{"compound": "C20H12AgN3O3", "space_group": "P-1, No. 2", "method": "r2SCAN+rVV10", "energy separation between the two highest valence bands [eV]": 0.01}
{"compound": "VRh4Zn3", "space_group": "R-3m", "method": "r2SCAN", "second-order elastic constant C11 [GPa]": 337, "second-order elastic constant C12 [GPa]": 160, "second-order elastic constant C13 [GPa]": 139, "second-order elastic constant C33 [GPa]": 362, "second-order elastic constant C44 [GPa]": 73.1, "second-order elastic constant C14 [GPa]": -23.6}
{"compound": "W2MnFe3", "space_group": "R-3m, No. 166", "method": "r2SCAN", "bulk resistivity times mean free path along the axis where the product is largest [×10⁻¹⁶ Ω m²]": 43.3}
{"compound": "Y3Mg3PdCuAg", "space_group": "P-6", "method": "r2SCAN", "Y 4d orbital occupancy per atom": 2.3, "barycentre of the filled part of the Y 4d band referenced to the Fermi energy [eV]": -1.73, "Pd 4d orbital occupancy per atom": 9.3, "barycentre of the filled part of the Pd 4d band referenced to the Fermi energy [eV]": -3.49, "Cu 3d orbital occupancy per atom": 9.8, "barycentre of the filled part of the Cu 3d band referenced to the Fermi energy [eV]": -3.14}
{"compound": "NaMn3Cl8", "space_group": "C2/m, No. 12", "method": "r2SCAN+U+rVV10", "second-order elastic constant C11 [GPa]": 53.4, "second-order elastic constant C12 [GPa]": 13.8, "second-order elastic constant C13 [GPa]": 8.8, "second-order elastic constant C22 [GPa]": 61.0, "second-order elastic constant C23 [GPa]": 7.9, "second-order elastic constant C33 [GPa]": 23.5}
{"compound": "Ca4MgZn5", "space_group": "P4/mmm", "method": "r2SCAN", "shear modulus G [GPa]": 24.1, "E [GPa]": 60.0, "Poisson's ratio": 0.24, "calculated density [g cm⁻³]": 3.70, "hydrostatic bulk modulus [GPa]": 38.9, "universal anisotropic index": 0.88}
{"compound": "Y6Sc2Mg", "space_group": "P4_2/mnm, No. 136", "method": "r2SCAN", "plasma energy [eV]": 1.60, "r.m.s. Fermi speed [×10⁵ m/s]": 1.76, "electrical resistivity times electron MFP [×10⁻¹⁶ Ω m²]": 36.8, "ωp,min [eV]": 1.13, "largest principal value of ωp [eV]": 2.27, "ρ × λ (best axis) [×10⁻¹⁶ Ω m²]": 18.8}
{"compound": "Ba2SrMoO6", "space_group": "Fm-3m, No. 225", "method": "r2SCAN", "E above hull [meV per atom]": 24, "cohesive energy per atom [eV atom⁻¹]": 5.70, "calculated density [g cm⁻³]": 5.79}
{"compound": "SrPtNpO6", "space_group": "P-31c, No. 163", "method": "r2SCAN shifted to the HSE06 gap", "photon energy hν at the 1 per micron onset of direct absorption [eV]": 3.09, "computed offset of the absorption onset above the band gap [eV]": 0.17, "photon energy hν at the 10 per micron onset of direct absorption [eV]": 3.51, "direct optical absorption coefficient α at λ = 589 nm [per μm]": 0.00, "ideal solar cell efficiency for a 0.5 μm thick absorber with direct absorption only [%]": 3.6}
{"compound": "La3Ir3Zn2", "space_group": "Cmcm", "method": "r2SCAN", "ratio of absorption cross-section to particle volume for a small sphere suspended in water at wavelengths of 400 to 700 nm [μm²/μm³]": 13, "ratio of absorption cross-section to particle volume for a small sphere suspended in water at wavelengths of 700 to 1350 nm [μm²/μm³]": 5.0}
{"compound": "BiAl2Te4", "space_group": "I4/m, No. 87", "method": "r2SCAN+rVV10 shifted to the HSE06 gap", "refractive index at 589 nm (E ⊥ c)": 3.63, "nc(589 nm)": 2.94}
{"compound": "calcium iridate (CaIrO3)", "space_group": "P6_322, No. 182", "method": "r2SCAN", "L* value": 42, "a* coordinate in CIELAB color space": 13, "b* (CIELAB color)": -8, "colour coordinate C* (CIELAB)": 15}
{"compound": "C7H6N6O2", "space_group": "P-1, No. 2", "method": "r2SCAN+rVV10", "me* (DOS) [m_e]": 11, "effective density of states in the conduction band at room temperature [per cm³]": 9.1e+20, "energy difference between the first and second conduction bands [eV]": 0.01, "mh [m_e]": 11, "mdh* [m_e]": 12, "VB effective density of states at room temperature [per cm³]": 1.1e+21}
{"compound": "CaZnCo2F8", "space_group": "Cmmm, No. 65", "method": "r2SCAN+U", "shear modulus G [GPa]": 30.5, "E [GPa]": 83.2, "Poisson's ratio": 0.36, "calculated density [g cm⁻³]": 4.12, "hydrostatic bulk modulus [GPa]": 101, "universal anisotropic index": 4.2}
{"compound": "BiMg2GaO6", "space_group": "R3, No. 146", "method": "r2SCAN", "computed min. direct gap (incl. SOC) [eV]": 1.96}
{"compound": "Li2InGaTe4", "space_group": "I-4, No. 82", "method": "HSE06", "computed band-gap energy [eV]": 2.47}